Simulation summary

the gas-phase reaction IrBr2 → IrBr + Br was studied in PBE0-D3(BJ) (remark: spin-orbit coupling is treated only roughly), where its Ir-Br internuclear distance to the outgoing ligand in the undissociated reactant equals 2.308 Å, its sum of Wiberg-Mayer bond orders to the leaving ligand equals 0.94, its compliance-based force constant of the bond that breaks equals 266 N/m, its Bader charge of the leaving ligand in the reactant equals -0.30 e and its electronic dissociation energy to frozen fragments equals 370 kJ mol⁻¹.
An O atom (bonded to 1 In and 3 Zn; 3.23 Å from the defect) at an O vacancy holding one H (charge -1; as H on metal; the missing O was bonded to 1 In and 2 Ga; nearest metals Ga at 1.5 Å, Zn at 1.6 Å, Zn at 2.3 Å, Ga at 2.5 Å and Ga at 3.0 Å) in amorphous InGaZnO4 was studied in LAK on r2SCAN geometries (remark: such values missed their lab check; a learned potential made the glass; metals trap two of the electrons, and in HSE06 such forms are almost never as stable as charge +1), where its electric quadrupole coupling constant C_Q of the O-17 nucleus equals -1.77 MHz.
Within CCSD(T)//ωB97X-D3(BJ), the gas-phase dissociation Cp → C5H4 (SMILES [C]1C=CC=C1) + H (parent molecule: cyclopentadienyl radical) (remark: not checked against measurements) is found to have a ΔE$_{diss}$(0 K) of 4.81 eV.
wurtzite Al$_{0.75}$Sc$_{0.25}$N co-doped with Mg (2.08% of cation sites) and Zr (2.08% of cation sites) (stress-free, one quasi-random Al34Sc12ZrMgN48 cell) was studied in DFT-LDA, where its longitudinal acoustic velocity along c (open circuit) equals 8.90 km s⁻¹.
the gas-phase dissociative electron attachment e⁻ + NiHF → NiF⁻ + H was studied in ωB97M-V//ωB97X-D3(BJ) (remark: not checked against measurements; a ground state's spin is unsure; an electronic state is unsure), where its thermochemical reaction threshold ΔE(0 K) equals 1.33 eV.
Within r2SCAN with HSE06 band edges, a Cu interstitial defect ($\mathrm{Cu_{i}}$) in paratellurite (TeO$_2$) (remark: a lower state may be missing) is found to have an E$_{ZPL}$ (electron capture, initial charge +2) of 2.64 eV, a d$_{FC}$ (electron capture, initial charge state +2) of 0.89 eV, an average phonon energy ⟨ħω⟩ for electron trapping at a defect of charge +2 of 50 meV, a classical electron capture barrier for charge state +2 of 0.86 eV and a FWHM at 300 K of the luminescence from electron capture by a centre of charge +2 of 0.58 eV.
A surface Ru atom (bonded to H and 9 Ru, and to C and Si of the adsorbate; 0.1 Å above the adsorbate-free surface's top heavy atom; one of 2 alike) beside reacted SiHMe3 (split into C3H9Si (on Ru) and H (on Ru)) on pristine Ru(0001) (coverage 0.99 per nm²) was studied in PBEsol ΔSCF on r2SCAN+rVV10 geometries (remark: its lab check passed, but had no case like this; other products may be lower), where its binding energy E$_b$ of the ruthenium 3d5/2 level with respect to the Fermi energy after calibration to one experimental line equals 279.77 eV and its Ru 3d5/2 binding energy shift relative to the substrate peak equals -0.22 eV.
Tetrakis(tert-butoxo)hafnium adsorbed on a full inhibitor layer of bis(dimethylamino)dimethylsilane (bound by SiMe2(NMe2)2 + H* → SiC4H12N* + C2H7N; 1.7 per nm²), less one molecule per cell, on amorphous HfO2 with 6.7 OH per nm² (1.19 nm² cell) was studied in transition-state theory on optB88-vdW//r2SCAN+rVV10 (remark: not checked against measurements; crowded by its periodic images; one patch of a glass that a learned potential made; with estimated vibrations), where its activation energy for molecular desorption from the Arrhenius equation at 250 °C equals 1.73 eV, its log10 k$_{des}$ (k$_{des}$ in s⁻¹) for desorption of the intact molecule at 150 °C equals 0.3, its log10 k$_{des}$ (k$_{des}$ in s⁻¹) for desorption of the intact molecule at 250 °C equals 4.2 and its log10 k$_{des}$ (k$_{des}$ in s⁻¹) for desorption of the intact molecule at 350 °C equals 6.9.
Within r2SCAN with HSE06 band edges, Cu on Zn's site in zinc-blende ZnSe (space group F-43m) (remark: a further charge may be stable; this method missed its lab check) is found to have a highest thermodynamically stable charge state of 0.00 e and a minimum stable charge q$_{min}$ of -1 e.
Within r2SCAN meta-GGA, an O atom (neighbours Zn at 1.93 Å (which has 4 O), Zn at 1.96 Å (4 O), In at 2.09 Å (6 O)) in amorphous InGaZnO_x (In/Ga/Zn molar ratio 5/1/6) (defect-free, quenched sample 3) (remark: not checked against measurements; a learned potential made the glass) is found to have an initial-state O 1s core-level shift (CLS) from the mean O binding energy in the defect-free film of -0.67 eV.
the gas-phase ion-pair formation e⁻ + MgEtCl → MgCl⁻ + C2H5⁺ + e⁻ was studied in B2GP-PLYP-D3(BJ)//ωB97X-D3(BJ) (remark: not checked against measurements), where its thermochemical reaction threshold ΔE(0 K) equals 8.94 eV.
An Al substitutional on Ti adjacent to an O monovacancy ($\mathrm{Al_{Ti}}$–$\mathrm{V_{O}}$) in rutile TiO$_2$ (space group #136) (charge 0, spin 1/2, about C1 symmetry, nucleus: Ti with 6 O at 1.99 to 2.08 Å, with the most spin) was studied in PBEsol on HSE06 geometries (remark: hardly checked against measurements for such a metal; the orbital term is left out, and may be large), where its ⁴⁷Ti anisotropic hyperfine coupling b (A∥ = a + 2b) equals 7.22 MHz.
Within ωB97M-V//ωB97X-D3(BJ), loss of F⁺ from gas-phase HfF$_3$(NH$_2$)⁺ leaving neutral HfF$_2$(NH$_2$) (remark: not checked against measurements) is found to have an energy of dissociation at 0 K of 14.39 eV.
hexafluoroacetylacetone (enol) adsorbed on Si(100)-(2×1), with one Cl on each dimer atom (coverage 0.85 per nm², intact) was studied in r2SCAN+rVV10, where its surface distortion energy equals 0.00 eV, its adsorbate strain energy (distortion/interaction analysis) equals 0.00 eV, its interaction energy of the deformed adsorbate and surface equals -0.41 eV and its E$_{ads}$,nl (nonlocal dispersion part of the adsorption energy) equals -0.31 eV.
Within a mean-field microkinetic model on RPBE//rev-vdW-DF2 (worse than guessing on published processes), thermal ALD of molybdenum on Mo(110) with Mo(C$_6$H$_6$)(CO)$_3$ as the precursor, followed by NH$_3$ and then H$_2$ (doses: 10 Pa for 2 s then 100 Pa for 10 s then 100 Pa for 10 s, with 5 s purges) (remark: this model missed its lab check; the model has no sink for the precursor's carbon, so any that stays limits growth; self-limited growth, with solid Mo2C favoured; growth that counts as self-limited may still rise with the dose) is found to have a net number of Mo atoms deposited per unit area per cycle at 200 °C of 20 atoms/nm².
Within rev-vdW-DF2 on r2SCAN+rVV10 geometries, the reaction Si-CH3 + HCl → Si-Cl + CH4 of one molecule with one Si-CH3 bond in carbon-doped oxide (SiCOH) with two CH3 for every three Si (amorphous Si$_{27}$C$_{18}$O$_{45}$H$_{54}$ model) (at one 1.83 Å bond picked for a low transition state, with the attacked Si bonded to 3 O and 1 C, and the leaving C to 3 H and 1 Si at angles of 111°, 111° and 111° to the bond) (remark: barely checked against measurements; the glass is a bond-switching model; probably about 0.2 eV too low, to judge by coupled cluster on molecules) is found to have a transition-state energy relative to the gas-phase molecule and pristine glass of 1.40 eV and a barrier to reaction from the molecule's energetically most favourable state beside the bond of 1.54 eV.
Within scalar-relativistic LDA, a neutral Ta atom interacting with a neutral Tl atom in vacuum (lowest electronic state found, relative to the separate atoms) (remark: not checked against measurements) is found to have a pair interaction energy at an interatomic distance of 1 Å of 328.5 eV and a pair interaction energy at an interatomic distance of 1.1 Å of 208.2 eV.
Within r2SCAN+rVV10, SiF4 adsorbed on TiN(111), with a full layer of O in the places of the next N, and H on one O in three (coverage 1.08 per nm², intact) (remark: an idealized termination) is found to have a shortest O-H···F hydrogen bond length, from surface H to acceptor F of 2.02 Å and a largest change in Si–F bond distance upon adsorption of 0.005 Å.
Within HISS + one-dimensional multiphonon theory with HSE06 coupling, a Ta substitutional on Si ($\mathrm{Ta_{Si}}$) in beta-Si$_3$N$_4$ (net spin 1 μB at charge 0 and 0 μB at charge -1) (remark: the spin is unsure; a lower electronic state was found; depends on where the coupling is taken; such values missed their lab check badly, and real capture can be far faster) is found to have an electron capture cross section by direct multiphonon emission at 300 K for the defect in charge state 0 of 4.1e-15 cm².
Mn at the Σ7 (321)[-111] symmetric tilt grain boundary in fcc Ir (substituting for Ir, 1.21 solute atoms per nm²) was studied in r2SCAN meta-GGA, where its minimum Mn-Ir internuclear distance equals 2.71 Å, its manganese solute charge by Bader partitioning equals 1.01 e, its extra boundary-normal displacement of the grains compared with the clean boundary (positive = expansion) equals -0.01 Å and its local magnetic moment on the Mn solute equals 3.53 μB.
Within HSE06 on r2SCAN geometries, an O vacancy (charge +1; the missing O was bonded to 4 In; nearest metals In at 2.1 Å, In at 2.2 Å, In at 2.6 Å, In at 2.6 Å and In at 3.7 Å) in amorphous InGaZnO_x (In/Ga/Zn molar ratio 3/1/1) (remark: not checked against measurements; a learned potential made the glass; the structure isn't a minimum in HSE06; it may ionize in a larger cell; this form is never the stable one in HSE06) is found to have a square root of the second central moment of the full EPR spectrum due to In, Ga and H hyperfine interactions of 281.5 mT, an rms width of the whole ESR spectrum from In, Ga and H hyperfine coupling with the dominant nucleus omitted of 91.3 mT and a participation ratio P of the spin distribution (~170-atom cell, whole cell = 1) of 0.061.
acetic acid adsorbed on bare Ge(100), with buckled dimers (p(2×2)) (coverage 0.78 per nm², intact) was studied in RPBE-D3//r2SCAN+rVV10 (remark: the same calculation in r2SCAN+rVV10 missed its lab check), where its E$_{slab}$+ads − E$_{slab}$ − E$_{ads}$,free equals -0.58 eV.
an antipolar Pbca ZrO$_2$ (100) slab in vacuum (6 cation layers) (indexed on a 10.1 × 5.3 × 5.1 Å cell, with 2 × (O replaced by NH) on each face per 27 Å² cell) was studied in LDA on r2SCAN+rVV10 geometries (remark: not checked against measurements), where its E$_{surf}$ (mean of both faces, relative to the crystal and free NH3 and H2O at 0 K) equals 2.88 J/m^2, its excess energy over the bulk monoclinic (P21/c) polymorph and free NH$_3$ and H$_2$O molecules at 0 K equals 827.7 meV per cation, its total energy of the corresponding bulk phase relative to the bulk m-phase (P21/c) equals 26.4 meV per cation and its substitution energy relative to the clean slab, per O replaced by NH, with NH$_3$ as reactant and H$_2$O as by-product (negative if exothermic) equals 0.776 eV.
gaseous WF(NH2)⁻ (quartet, anion of: amidofluorotungsten) was studied in ωB97X-D3(BJ), where its zero-point energy equals 0.688 eV, its min. harmonic vib. freq. equals 45 cm-1 and its highest harmonic frequency ω$_{max}$ equals 3577 cm-1.